{"formula": "SrCa2N2", "sg": "P-3m1", "case": "(11-20) surface, 7.9 Å film", "xc": "DFT-HSE06", "VBM depth below vacuum [eV]": 3.03}